Crystal, Method, ΔH(298 K) of reaction [eV]
reaction IrF6(g) + 2 NH3(g) → Ir(s) + N2(g) + 6 HF(g), CCSD(T) with measured sublimation enthalpies, -6.92